| Formula | Symmetry | System | Functional | Remark | Shortest Li–P bond length, q = +1 [angstrom] | Li displacement from the ideal lattice site, charge state +1 [angstrom] |
|---|---|---|---|---|---|---|
| InAl3P4 | P-43m | Li on In's site, an ordered alloy | DD-RSH-CAM | this charge state isn't settled | 2.54 | 0.08 |